At the PBE level, Cu_Rh in Al₂CoRh in P4/mmm (1/8 substitution) (remark: doubtful) shows a net spin moment of the cell of 0.991 μB.
According to PBE, neutral V_N (next to 3 Al and 1 Ga) in ordered Ga₀.₅Al₀.₅N in P3m1 (36-atom supercell) has a net spin moment of the cell of 1 μB and a largest spin moment on one atom of 0.064 μB.
According to PBE, Cl substituting for O (site 1 of 2) in BaZrO3 in P4/mmm (under +1.5% of biaxial strain in the (001) plane, 5.56% Cl) (remark: doubtful) has a net spin moment of the cell of 0.210 μB and a largest spin moment on one atom of 0.028 μB.
At the r²SCAN level, neutral V_O (site 3 of 3) in CrO₃ in Ama2 (32-atom supercell) shows a net spin moment of the cell of 2 μB and a largest spin moment on one atom of 0.673 μB.
According to revPBE, O_F (site 2 of 4) in F₈Mg₃Ni in P2/m (12.5% O doping) has a net spin moment of the cell of 3 μB and a largest spin moment on one atom of 1.724 μB.
According to r²SCAN, Ga_Ge (4-fold site) in gamma-Ge₃N₄ (1/12 substitution) has a net spin moment of the cell of 0.977 μB and a largest spin moment on one atom of 0.093 μB.
At the LAK level, neutral V_Si (site 2 of 2) in ordered Ge₀.₂₅Si₀.₇₅O₂ in C2 (24-atom supercell) shows a net spin moment of the cell of 4 μB and a largest spin moment on one atom of 0.872 μB.
At the PBE+D3 level, neutral V_Mg in Cd₂MgS₂Se in Cm (24-atom supercell, -2.4% in-plane biaxial strain, (112̄0)-oriented in the ordered crystal's frame) (remark: doubtful: the moment doesn't fit the electron count, so bands are partly filled on this k-mesh) shows a net spin moment of the cell of 1.324 μB and a largest spin moment on one atom of 0.295 μB.
At the PBE+U level, As substituting for S (next to 3 Cd and 1 Zn) in Cd2ZnS2Se in P3m1 (25% As) (remark: doubtful) shows a net spin moment of the cell of 0.176 μB and a largest spin moment on one atom of 0.067 μB.
At the PBE+D4 level, I_Se in ordered GaSe₀.₂₅S₀.₇₅ in P3m1 (1/4 substitution) (remark: doubtful: the moment doesn't fit the electron count, so bands are partly filled on this k-mesh) shows a net spin moment of the cell of 0.877 μB and a largest spin moment on one atom of 0.059 μB.
At the AM05 level, Sn substituting for Sb (site 1 of 2) in a sheet of Bi2Sb4Se3Te6 (12.5% Sn) (remark: doubtful) shows a net spin moment of the cell of 0.119 μB and a largest spin moment on one atom of 0.019 μB.
At the PBE+D3(BJ) level, Al substituting for Sn in CdSnO3 in R32 (1 in 6) shows a net spin moment of the cell of 0.999 μB and a largest spin moment on one atom of 0.136 μB.
According to LDA, La_Zr in ordered Hf₀.₅Zr₀.₅O₂ in Pc (1/4 substitution) has a net spin moment of the cell of 1 μB and a largest spin moment on one atom of 0.446 μB.
At the LDA level, P_Te (site 1 of 2) in a sheet of GeSb₂Se₂Te₂ (1/8 substitution) (remark: doubtful) shows a net spin moment of the cell of 0.000 μB and a largest spin moment on one atom of 0.000 μB.
According to PBE, Ge substituting for Al in MnAl2Te4 in I-42m (1 in 8) (remark: doubtful) has a net spin moment of the cell of 0.086 μB and a largest spin moment on one atom of 4.143 μB.
At the PBE level, Y substituting for Zr (site 2 of 2) in HfZr3O8 in Pmm2 (1 in 6) (remark: doubtful: the moment doesn't fit the electron count, so bands are partly filled on this k-mesh) shows a net spin moment of the cell of 0.742 μB and a largest spin moment on one atom of 0.111 μB.